Si substituting for Cu at the coincidence interface of Al-terminated θ-CuAl2(001) with Ti(0001) (area per solute 1.08 nm², surface cell ratio 3:15, relative rotation 15°, residual Ti strain 0.1% / -3.6%) was studied in RPBE (remark: the same calculation in r2SCAN missed its lab check; an idealized interface, with no sites tried inside the Ti; the partner has distorted; the interface was relaxed in a higher electronic state; the conductor would break within itself first; the fracture surfaces are metastable), where its Rice-Wang change in the work of separation per solute atom (negative if embrittling) (solute on the Ti fracture surface) equals 0.61 eV.